Simulation summary

Crystal, Space group, System, Method, Remark, E_f [eV]
Sn3Si3N8, C2, "neutral N vacancy (site 3 of 4), 28-atom cell, from the pure elements", PBEsol, -, 3.04
YRh2Sn, P4/mmm, "neutral Rh-on-Y antisite, 32-atom cell, from the pure elements", PET-OMat-S (machine-learned potential), -, 2.60
Sr2TaNbO6, "P4/mmm, No. 123", "neutral niobium antisite on the strontium site (NbSr), supercell size: 40 atoms, reference: pure elements", PET-OMat-S (machine-learned potential), -, 4.88
Zr2PtGa2, "P4/mbm, No. 127", "neutral hydrogen in an interstitial position (H_i), supercell size: 30 atoms, reference: pure elements", r²SCAN+D3(BJ)+SOC, -, -0.39
Sn6GeO8, "P6_3mc, No. 186", "neutral oxygen monovacancy (VO) (site 4 of 4), supercell size: 30 atoms, reference: pure elements", MACE-MPA-0 (machine-learned potential), -, 3.68
Zr4MoIn3, "P4/mmm, No. 123", "neutral zirconium antisite on the molybdenum site (ZrMo), supercell size: 32 atoms, reference: pure elements", HSE06, doubtful: it includes the strain energy of another functional's geometry, 0.89
TaW5Mo6, "Immm, No. 71", "neutral molybdenum antisite on the tungsten site (MoW) (site 2 of 3), supercell size: 24 atoms, reference: pure elements", optB88-vdW, doubtful: it includes the strain energy of another functional's geometry, 0.01
La2YSb2, "P4/mbm, No. 127", "neutral lanthanum monovacancy (VLa), supercell size: 30 atoms, reference: pure elements", r²SCAN+SOC, doubtful: it includes the strain energy of another functional's geometry, 2.13
MgLaSn6, "P4/mmm, No. 123", "neutral magnesium antisite on the lanthanum site (MgLa), supercell size: 32 atoms, reference: pure elements", SevenNet-0 (machine-learned potential), -, 2.45
PtPdGe4, "R-3m, No. 166", "neutral germanium antisite on the palladium site (GePd), supercell size: 24 atoms, reference: pure elements", BEEF-vdW, doubtful: it includes the strain energy of another functional's geometry, 1.80
BaIr2BP, I4mm, "neutral Ir vacancy, 25-atom cell, from the pure elements", vdW-DF, doubtful: it includes the strain energy of another functional's geometry, 1.81
La3Pd, Cmcm, "neutral La interstitial, 24-atom cell, Pd-rich", r2SCAN, -, 1.92